Computed values

r2SCAN meta-GGA predicts that a two-dimensional (2D) nanosheet of SnPt2O6 has a CBM depth below vacuum of 5.18 eV.